Calculated properties

According to DFT-PBEsol, rhombohedral Pd₆SnPb (#166) (2 + 2 superlattice) (remark: doubtful: the k-mesh, or the interpolation on it, may be too coarse) has a density of states within about 0.4 eV of the Fermi level of 0.449 states/eV per atom.
According to DFT (LDA), monoclinic Pt₃PdCoNiSi₃Ge₃ (#6) (1 + 1 superlattice) (remark: doubtful: it includes the strain energy of another functional's geometry) has a formation energy of -0.5 eV/atom.
According to DFT-PBEsol, orthorhombic Rb₂AgP (#63) has a formation energy of -0.3 eV/atom.
According to r2SCAN+D3(BJ), WMoAsPBr2 (P3m1) (1 + 1 superlattice) has a volume of 20 Å³/atom.
According to PBEsol+SOC, tetragonal Hf₂Ti₂Fe₃Ir (#99) (2 + 2 superlattice) (remark: doubtful) has a net magnetic moment of 0.1 μB/atom.
According to r2SCAN+rVV10, monoclinic MnAlB (#12) has a formation energy of -0.2 eV/atom.
At the MACE-MPA-0 (machine-learned potential) level, cubic BaTaO₃ (#221) shows a volume of 14 Å³/atom.
According to MACE-MPA-0 (machine-learned potential), RhAl4 (I4/m) has a shear modulus (Hill average) of 33.74 GPa, a Young's modulus (Hill average) of 93.08 GPa, an elastic constant C11 of 183.2 GPa, an elastic constant C12 of 102.2 GPa, an elastic constant C13 of 103.2 GPa and an elastic constant C33 of 175.1 GPa.
According to DFT-r2SCAN, monoclinic Y₄N (#15) has a volume of 29 Å³/atom.
At the DFT-r2SCAN level, Cs2Tl2NiPdSe4 (Pmm2) (1 + 1 superlattice) shows a formation energy of -0.7 eV/atom.
At the MACE-MPA-0 (machine-learned potential) level, orthorhombic In₃Ga₃P₄As₂ (#21) (1 + 1 superlattice) shows an elastic Debye temperature of 296.0 K.
According to DFT-r2SCAN, Hf3Zr3N2 (R32) (1 + 1 superlattice) has a formation energy of -1.1 eV/atom.